Simulation summary

Q: What does r2SCAN give for F replacing O (site 3 of 3) in alpha-BaZrP₂O₈ (1 out of 24)?
A: The calculated maximum gap around the Fermi energy is 4.524 eV and the calculated energy gap between occupied and unoccupied states is 0.468 eV.

Task: estimate the LC-ωPBE result for Al replacing Ge in SrZrGe₂O₇ (No. 5) (1 out of 6) (remark: doubtful).
Answer: calculated maximum gap around the Fermi energy 7.980 eV